Computed values

MACE-MPA-0 (machine-learned potential) predicts that La2Ni8GaCu (P-6m2) has a lowest zone-center optical phonon frequency (negative if imaginary) of 60.42 cm^-1.
r2SCAN gives In4TeSe2S (Fmm2) an E_form of -0.51 eV per atom.
PBE gives rocksalt BaO an atomic volume of 21.6 Å³ per atom.
PBE gives PtCu₂Al (C2/m, #12) a near-Fermi-level density of states (DOS, window half-width ≈ 0.2 eV) of 0.304 states/eV per atom and a mean Fermi velocity ⟨vF⟩ of 8.307 10⁵ m/s.
PET-OMAD-S (machine-learned potential) gives In₂Sc₃N₅ (Immm, #71) (remark: without LO-TO splitting) an ω_max(Γ) of 601 cm^-1.
PBE gives MgZnO2 (R3m) an atomic volume of 12.3 Å³ per atom.
LDA gives an isolated sheet of Hf₃TiSSe₇ an electron affinity (EA) of 5.51 eV.
BLYP predicts that La₃Ni₂ (R3̄, #148) has an E_form of -0.22 eV per atom.
r2SCAN gives ZrTiSi₄ (Pmmn, #59) (+3% equibiaxial strain in (010)) a near-Fermi-level density of states (DOS, window half-width ≈ 0.4 eV) of 0.273 states/eV per atom, a strain energy of 20.78 meV per atom and a mean in-plane stress (negative in compression) of 6.997 GPa.
In the lab, ZrSiO4 (zircon, I41/amd) shows a formation enthalpy of -2033.4 kJ/mol. LAK gives ZrSiO₄ (P4̄m2, #115) (remark: doubtful: it includes the strain energy of another functional's geometry) an E_form of -2.80 eV per atom.
PBE gives ZrPtSi₂ (Pmc2₁, #26) (uniaxial strain ε = +2% along [010]) a near-Fermi-level density of states (DOS, window half-width ≈ 0.2 eV) of 0.486 states/eV per atom.
GW (G0W0@PBEsol) predicts that TiSiO₄ (Cmmm, #65) has a computed bandgap of 2.89 eV.